Calculated properties

We ran PBEsol on a neutral missing Au atom in rhombohedral intermetallic LaPdAuAg (space group R3m) (32-atom supercell, elemental reference states) and found that its defect formation enthalpy ΔHf is 1.25 eV. When a neutral missing La atom (site 2 of 2) in triclinic strontium lanthanum oxide SrLaO (space group P-1) (36-atom supercell, elemental reference states) is calculated with HSE06 (remark: doubtful: it includes the strain energy of another functional's geometry), the defect formation enthalpy ΔHf is 2.31 eV. We ran HISS on a thin (001)-oriented layer of ruthenium nickel silicide RuNiSi (ca. 10 Å thick, in the ordered crystal's own setting) and found that its calculated band gap is 0.00 eV. When rhombohedral intermetallic Ca2Pt3Cu (space group R-3m) is calculated with r2SCAN, the average volume per atom is 18.0 Å^3/atom. We ran HSE06 on tetragonal strontium arsenide Sr2As (space group I4/mmm) and found that its calculated energy separation between the highest filled and lowest empty states is 0.126 eV. We ran DSH on monoclinic Ga4B2N4AsP (space group Cm) and found that its calculated band gap is 1.97 eV. We ran MACE-MPA-0 (machine-learned potential) on a neutral missing In atom in tetragonal potassium indium bromide K3InBr4 (space group I4/mmm) (32-atom supercell, elemental reference states) and found that its defect formation enthalpy ΔHf is 0.54 eV. We ran HSE06 on Ag replacing Si in tetragonal niobium silicide Nb3Si2 (space group P4/mbm) (1 of 12 replaced) and found that its substitution energy E_sub is 2.44 eV. We ran PBEsol on the tetragonal intermetallic Ti6RhCu(100) surface (space group I4/mmm) (4.3 Å thick film) and found that its calculated band gap is 0.00 eV. We ran PBEsol on Sr2Zn6In (space group P-3m1) and found that its K0 is 52 GPa. We ran HSE06 on Ni replacing Al in tetragonal silver zinc aluminum selenide AgZn2AlSe4 (space group I-42m) (1 of 5 replaced) and found that its unit cell dimension a is 5.821 Å, its c lattice constant is 11.26 Å, its ⟨dNN⟩ (dopant site, 4-fold coordination) is 2.356 Å and its change in cell volume per atom is -0.462 %. We ran PET-OMAD-S (machine-learned potential) on In replacing Zn in tetragonal Zn2La2AsSbO2 (space group P4mm) (1 of 8 replaced) and found that its substitution energy E_sub is 0.79 eV.